{"formula": "Li1 Pd2 Tc3", "sg": "P-6m2", "xc": "r2SCAN", "atomic volume [Å3/atom]": 14.2}
{"formula": "Ag2 In1 Ta1 Te4", "sg": "I-42m", "xc": "HSE06", "calculated electronic band gap [eV]": 0.09}
{"formula": "As13 Ir3", "sg": "R-3", "xc": "r2SCAN", "ρ_calc [g/cm^3]": 7.96, "decomposition energy (negative if stable) [meV atom⁻¹]": 115, "atomization energy per atom [eV per atom]": 3.92}
{"formula": "Au1 Cd1 Sb1", "sg": "F-43m", "xc": "PBEsol with the coupling to phonons", "Sommerfeld constant γ [mJ/(mol K²)]": 2.76}
{"formula": "S7 Sc2 Zr3", "sg": "P-1", "case": "wavelength: 633, thickness: 200", "xc": "PBEsol", "CIE b*": -4, "chroma": 7, "integrated solar absorptance A_sol of an optically flat surface [%]": 55, "visible light transmittance of a film 200 nm thick [%]": 1, "width of the hyperbolic energy window [eV]": 0.00, "difference in reflectivity between polarization directions at a wavelength of 633 nm [points]": 1}
{"formula": "I1 N1 Zr1", "sg": "C2/c", "xc": "r²SCAN, of the electrons alone, at long wavelengths", "n_max − n_min": 0.496, "RI": 2.388}
{"formula": "ordered CuGa0.5Al0.5S2", "sg": "I-4", "case": "temperature: 300", "xc": "Boltzmann equation in r²SCAN", "average lattice thermal conductivity at 300 K (r2SCAN) [W/m-K]": 8.3, "lattice contribution to the thermal conductivity along the least conducting axis at 300 K, calculated by solving the BTE with the r²SCAN functional [W/m-K]": 8.09, "anisotropy factor κ_lat(max)/κ_lat(min) at T = 300 K from the BTE with the r2SCAN meta-GGA": 1.03, "mean relative phonon linewidth at 300 K (BTE, r2SCAN) [%]": 2.7, "fraction of the phonon thermal conductivity carried by interband tunneling at 300 K (r2SCAN BTE) [%]": 1}
{"formula": "rhombohedral Bi2Se3", "experiment": "band gap 0.27 eV (tetradymite, 298 K)", "xc": "r²SCAN+D3", "calculated lowest direct bandgap [eV]": 0.65}
{"formula": "CuSe2Cl", "sg": "P21/c", "experiment": "optical gap 1.6 eV (single crystal, 298 K, spectral reflectance)", "xc": "HSE06", "calculated lowest direct bandgap [eV]": 1.64}
{"formula": "KAuSe", "sg": "Cmcm", "xc": "r2SCAN", "ρ_calc [g/cm^3]": 5.81, "decomposition energy (negative if stable) [meV atom⁻¹]": -20, "atomization energy per atom [eV per atom]": 3.12}
{"formula": "Ag1 As2 Ca1 Fe1", "sg": "P21/c", "xc": "r2SCAN", "m_h* along the lightest direction [m_0]": 0.27, "largest principal effective mass of holes [m_0]": 2.58, "valence-band DOS effective mass [m_0]": 0.61, "separation ΔE between the top valence band and the next lower band at the hole band edge [eV]": 0.16, "smallest separation ΔE_min to the next band for near-edge hole states [eV]": 0.00, "splitting between the spin-up and spin-down valence band maxima [eV]": 0.00}
{"formula": "Ca4 Mg2 N3", "sg": "P-3m1", "xc": "r2SCAN", "total magnetic moment per atom [μB/atom]": 0.00}
{"formula": "LiBeGe", "sg": "F-43m", "xc": "PBEsol", "electron-phonon-coupling-weighted log-average phonon energy [meV]": 24.5, "λ_L (clean limit) [nm]": 33, "coherence length ξ of the defect-free superconductor [nm]": 284, "superconducting gap anisotropy on the Fermi surface [%]": 9, "λ⟨ω²⟩ [meV²]": 688}
{"formula": "Ca1 Cs2 H6 Sn1", "sg": "Amm2", "xc": "r2SCAN", "formation enthalpy [eV per atom]": -0.28}
{"formula": "K3 Sb1 Te3", "sg": "R3m", "xc": "r²SCAN+rVV10", "formation enthalpy [eV per atom]": -0.89}
{"formula": "ordered KSn0.5Ge0.5H3", "sg": "P21/m", "xc": "G₀W₀@r²SCAN (with r²SCAN's spin-orbit coupling added)", "calculated direct QP gap (G₀W₀+SOC) [eV]": 3.81, "calculated energy of the minimum direct gap above E_g in G₀W₀ with SO coupling [eV]": 0.00}